In the lab, unstrained MnB (Pnma) shows a saturation moment per atom of 0.96 μB (0 K). Calculations on FeB-type MnB [Pnma, #62] (+1% equibiaxial strain in (100)) with HSE06 yield a net magnetic moment μ of 1.58 μ_B/atom.